(1-11) triclinic C12H12BIN8Pb surface (P-1), H (out of BC3NH3) termination above C (out of C2N2H), H (out of NH), CH, H (out of PbCH2), a half-occupied layer of N, PbCH (out of PbCH2), C, C, N (out of NH), CN2H (out of C2N2H), NH, C2H, BC3NH2 (out of BC3NH3) and CN2H2I, from the bulk band edges
functional: r2SCAN+rVV10
E_vac − E_VBM: 5.0 eV